First-principles data

Compound & Space group & Case & Theory & Nuclear quadrupole coupling constant of ¹¹B [MHz] & EFG asymmetry parameter η & Integrated spin magnetization in the atom's Voronoi volume [electrons] & s-orbital spin population in the atom's PAW sphere [electrons] & Np↑ − Np↓ in the atom's PAW sphere [electrons] \\
\hline
h-BN & P63/mmc, hexagonal & complex formed by Be replacing B and Be replacing B, at the measured lattice, charge -1, spin 1/2, about C2 symmetry, nucleus: B with 3 N at 1.41 to 1.44 Å, 1.41 Å from the atom with the most spin & HSE06 & 3.88 & 0.06 & 0.006 & -0.005 & -0.010 \\